| Formula | Symmetry | Case | Functional | Remark | Result |
|---|---|---|---|---|---|
| Be2Hf | P6/mmm | +2.25% uniaxial strain along [11-20] | HSE06 | - | calculated energy band gap 0.00 eV |
| Pb3Cd2S5 | I4/mmm | - | PBEsol | without LO-TO splitting | ω_max(Γ) 296 cm^-1 |